Simulation summary

crystal  space group  system  method  result
VF2  P42/mnm  -1% biaxial strain in the (001) plane  PBE+U  softest optical mode frequency at q = 0 (negative if unstable) 54.00 cm⁻¹
LaYCu2O4  C2/m  -  PBE  ΔE_f -2.37 eV atom⁻¹